First-principles data

When Ti (P63/mmc) is measured, the mean surface energy is 1.7 J/m². Within WC, the (0001) surface of alpha-Ti (P63/mmc) (6.9 Å film) (remark: doubtful: it includes the strain energy of another functional's geometry) is found to have a surface energy σ of 2.18 J/m^2.
Within LAK, the In2NP(11-20) surface (P3m1) (7.8 Å slab) is found to have a theoretical band gap of 0.97 eV.
GeHf3Sn2N8 (Pm) was studied in PET-OMat-S+D3(BJ) (machine-learned potential), where its cell volume per atom equals 15.4 Å^3/atom.
A 2D form of BiSb5Se6Te3 was studied in GGA-PBEsol (remark: doubtful: it includes the strain energy of another functional's geometry), where its enthalpy of formation equals -0.18 eV/atom.